Calculated properties

PBE0-D3(BJ)/SMD//B3LYP-D4 gives the aqueous cleavage of the Si-N bond of Si(NH2)2F-NHSiH3 (a cluster model of silicon nitride) by water (helped by acetic acid) (3 further explicit waters, etchant at 1 mol/L, an alternative to the lowest path found, associative path) (remark: this method missed its lab check; ωB97M-V's Si-N barriers are far below those from measured etch rates) a Gibbs energy barrier at 25 °C (largest rise from the reactants or any minimum reached first) of 36.2 kJ/mol.
ωB97M-V//r2SCAN+rVV10 predicts that the reaction Al(HCOO)3* → Al vacancy + Al(HCOO)3(g) at a top Al atom (originally bonded to 2 O and 2 F) on amorphous Al2O3 (7.2 F nm⁻²) (1.11 nm² slab cell) (remark: not checked against measurements; one patch of a glass that a learned potential made; the surface is metastable, as it has a lower form) has a desorption energy of the etch product of 3.45 eV.
r2SCAN+rVV10 gives polar orthorhombic (Pca21) ZrO2 with Ca on 3.12% of the cation sites and compensating vacancies on 1.56% of the O sites ((001) film at -2% biaxial strain, one quasi-random Zr31CaO63 cell) a density of 6.064 g/cm³ and an effective polar phonon frequency of 318 cm-1.
ωB97X-D3(BJ) predicts that gaseous GaH2(OH2)⁻ (singlet, in loosely held pieces, anion of: aquadihydridogallium) has a Hirshfeld charge on the Ga atom of -0.34 e.
TASK on r2SCAN geometries predicts that Tl-doped SiGe (F-43m, 6.25% of Ge sites substituted, 1.5×10²¹ cm⁻³) (long-range-ordered alloy, regularly spaced neutral dopants, constrained to the pristine r2SCAN cell, no SO coupling) (remark: the same calculation in HSE06 missed its lab check) has a calculated change in the band gap (undoped host with as many holes in jellium) of 0.035 eV, an optical effective mass (undoped host with as many holes in jellium) of 0.322 m_e and a unscreened plasma energy (undoped host with as many holes in jellium) of 2.50 eV.
HSE06 (partly with r2SCAN force constants) + T-matrix and Boltzmann transport predicts that interstitial F in 3C-SiC [F-43m] (charge +1, no free-carrier scattering, 1e20 defects/cm³, 300 K, relaxation-time approximation) (remark: the same calculation in r2SCAN missed its lab check on dopants that give free carriers; the defect's scattering is probably a little low; may not be converged in the phonon mesh; from a small supercell, whose images affect the defect strongly; rough, as an atom is too loosely held to be harmonic) has a phonon frequency (below which 50% of the heat is carried) of 4.0 THz and a phonon mean free path (below which 50% of the heat is carried) of 790 nm.
scalar-relativistic LDA predicts that an isolated system of one neutral barium atom and one neutral lutetium atom (lowest-energy state found, classical scattering from the repulsive branch, as a function of c.m. collision energy) (remark: not checked against measurements) has a momentum-transfer cross section (at 100 eV) of 5.74 Å², a momentum-transfer cross section (at 300 eV) of 3.66 Å², a momentum-transfer cross section (at 1000 eV) of 2.09 Å² and a momentum-transfer cross section (at 3000 eV) of 1.18 Å².
RPBE on rescaled r2SCAN geometries gives decohesion at a (100) layer of interstitial hydrogen atoms in Mo [Im-3m] (H areal density 20.14 nm⁻², i.e. 2 per 2D primitive cell, uncharged cell, interlayer spacing 1.58 Å at the cut) (remark: not checked against measurements; may be of another magnetic state) a change in the rigid work of separation per H atom (from the pure crystal's) of -1.03 eV, a peak traction (in rigid separation, estimated at r2SCAN's peak opening) of 26.5 GPa and a relative change in the peak traction (from the pure crystal's, estimated at r2SCAN's peak opening) of -28.5 %.
PBE0-D3(BJ)/SMD//B3LYP-D4 with 12 explicit outer waters gives the reaction [SbCl3(OH)]⁻ + H2O ⇌ [SbCl3(OH)2]²⁻ + H⁺ in aqueous solution (remark: the same calculation in ωB97M-V/SMD missed its lab check; the method's mean absolute error on like measurements is 2.2 log units; a species often fell apart among outer waters) a pKa at 25 °C of 2.8.
r2SCAN+rVV10 predicts that a lone titanium (Ti) atom on free-standing pristine monolayer 1H-WSe2, lattice stretched 6% in both in-plane directions (remark: this method missed its lab check) has a binding energy (at its deepest site, against the free atom, positive if bound) of 4.80 eV and an energy relative to bulk Ti (at its deepest site) of 0.08 eV.
rev-vdW-DF2 gives conversion of the ring species cyclo[CH2CH2CH2CH2CH]* to cyclo[CH2CH2CH2CHCH]* with release of H* onto Rh(211) (remark: this method missed its lab check) an activation barrier from the adsorbed reactant of 0.05 eV.
PBE0-D3(BJ)//ωB97X-D3(BJ) predicts that the gas-phase dissociative ionization e⁻ + ScH(OMe)2 → Sc(OMe)2⁺ + H + 2 e⁻ (remark: not checked against measurements) has a thermochemical threshold energy at 0 K of 8.61 eV.
RPBE ΔSCF on r2SCAN+rVV10 geometries predicts that a C atom (in CH3Cl2Si; bonded to 3 H and Si) of reacted SiMeCl3 (split into CH3Cl2Si (on Ru) and Cl (on Ru)) on clean Ru(0001) surface (coverage 0.99 × 10¹⁴ cm⁻²) (remark: its lab check passed, but had no case like this; other products may be lower) has a core-level C 1s binding energy (from the Fermi level, calibrated to one measured line) of 284.04 eV.
LAK on r2SCAN geometries predicts that an O atom (bonded to 1 Ga and 2 Zn; to 1 Ga and 3 Zn without the defect; 1.42 Å from the defect) at an O vacancy (charge +2; the missing O was bonded to 1 Ga and 3 Zn; nearest metals Ga at 2.1 Å, Zn at 2.4 Å, Zn at 2.4 Å, Zn at 2.6 Å and Zn at 2.9 Å) in amorphous indium gallium zinc oxide with an atomic ratio of In:Ga:Zn = 1:3:6 (remark: such values missed their lab check; a learned potential made the glass; includes a lasting rearrangement of the glass) has a quadrupole coupling C_Q of ¹⁷O of 4.17 MHz.
transition-state theory on r2SCAN+rVV10 predicts that the etch step *WF2 + *F → WF3(g) (the W is an adatom, and takes F from the terrace) on W(110) with 3.5 F per nm² on its terrace (1.13 nm² cell) (remark: not checked against measurements; a higher saddle may lie on the way; a lower path may exist; the products lie above the transition state) has a log10 of the rate constant of crossing the barrier in s⁻¹ (25 °C) of -5.8, a log10 of the rate constant of crossing the barrier in s⁻¹ (250 °C) of 2.3 and a log10 of the rate constant of crossing the barrier in s⁻¹ (600 °C) of 6.6.
HSE06 on r2SCAN geometries gives an In atom (neighbours O at 2.08, 2.12, 2.14, 2.18, 2.38 and 2.49 Å; nearest metal Ga at 3.06 Å; 2.59 Å from the defect) at interstitial H (charge +1; as a hydroxyl; nearest metals Zn at 2.6 Å, In at 2.6 Å, In at 2.6 Å, Zn at 3.0 Å and Ga at 3.0 Å) in amorphous In-Ga-Zn oxide (In:Ga:Zn = 2:1:1) (remark: such values missed their lab check, which had only other elements; a learned potential made the glass) a quadrupole coupling C_Q of ¹¹⁵In of 304 MHz and a field-gradient asymmetry η of 0.55.